When Ca4AsTe2Cl [I4/mmm] is calculated with AK13 (remark: doubtful), the orientationally averaged effective hole mass (harmonic average) is 1.151 m_e.

When SrGe2Br5Cl [Cm] is calculated with DFT-HSE06, the orientationally averaged effective hole mass (harmonic average) is 1.532 m_e.

When Ba2GaO3Cl [P4/nmm] is calculated with r²SCAN+rVV10, the orientationally averaged effective hole mass (harmonic average) is 1.687 m_e.

We ran GFN1-xTB (tight binding) on trigonal TiSi₅C₆ [P3m1] and found that its orientationally averaged effective hole mass (harmonic average) is 1.308 m_e.

When monoclinic BiSbSe₂Te [P2₁/m] is calculated with rVV10 (remark: doubtful: the gap is so narrow that the bands may be inverted), the orientationally averaged effective hole mass (harmonic average) is 0.154 m_e.

When CsRb2InBr3Cl [Pm] is calculated with SCAN+rVV10 (remark: doubtful), the orientationally averaged effective hole mass (harmonic average) is 2.236 m_e.

When triclinic HfZrTiTeO₅ [P1] is calculated with rVV10, the orientationally averaged effective hole mass (harmonic average) is 1.126 m_e.

When monoclinic NaAlSnTe₂Se₂ [C2] is calculated with DFT-PBEsol, the orientationally averaged effective hole mass (harmonic average) is 0.409 m_e, the isotropic shear modulus μ (Hill approximation) is 7.65 GPa, the Young's modulus E in the Hill approximation is 20.01 GPa, the highest Γ-point phonon frequency of the simulation cell is 373.1 1/cm, the energy relative to the composition-weighted average of NaAlSnSe₄ and NaAlSnTe₄ in their I-4 forms is -1.727 meV per atom and the Poisson's ratio (Voigt–Reuss–Hill average) is 0.308.

When cubic K₂ZrTeO₆ [Fm-3m] is calculated with r²SCAN+D3(BJ) (remark: doubtful), the orientationally averaged effective hole mass (harmonic average) is 1.453 m_e.

We ran DFT-PBEsol on tetragonal rubidium cesium telluride RbCsTe [P4/nmm] and found that its orientationally averaged effective hole mass (harmonic average) is 1.420 m_e, its isotropic shear modulus μ (Hill approximation) is 4.94 GPa, its Young's modulus E in the Hill approximation is 12.82 GPa, its elastic constant C11 is 16.46 GPa and its elastic constant C12 is 4.44 GPa.

We ran DFT-r2SCAN on trigonal magnesium bismuth oxide MgBi₂O₆ [P-31m] (remark: doubtful) and found that its orientationally averaged effective hole mass (harmonic average) is 4.056 m_e.

We ran vdW-DF3-opt2 on trigonal AlGa₃Se₄F₄ [P3m1] and found that its orientationally averaged effective hole mass (harmonic average) is 0.472 m_e.

When AuCuGa2O4 [P-6m2] is calculated with DFT-PBEsol (remark: doubtful: the gap is so narrow that the bands may be inverted), the orientationally averaged effective hole mass (harmonic average) is 0.415 m_e.

We ran MGGAC on monoclinic KGeF₃ [P2₁/m] (remark: doubtful) and found that its orientationally averaged effective hole mass (harmonic average) is 3.250 m_e.

We ran DFT-PBEsol on CaZnSSe [Pmm2] (remark: doubtful) and found that its orientationally averaged effective hole mass (harmonic average) is 1.356 m_e.

When monoclinic As₄O₅ [P2₁/m] is calculated with rVV10 (remark: doubtful), the orientationally averaged effective hole mass (harmonic average) is 1.745 m_e.